Calculated properties

Calculations on one Mo atom on free-standing monolayer 1T-PtS2 with one S vacancy in the upper face with rev-vdW-DF2 on r2SCAN+rVV10 geometries (remark: not checked against measurements; assumes that the spin changes freely; leaving the opening costs more; a lower state that displaces an atom of the sheet isn't counted) yield a trans-sheet penetration energy barrier measured from the deepest adsorption or binding site of 1.80 eV.